DFT results

## YAuS2 (No. 10)
evGW0@r2SCAN results
calculated electronic band gap: 1.96 eV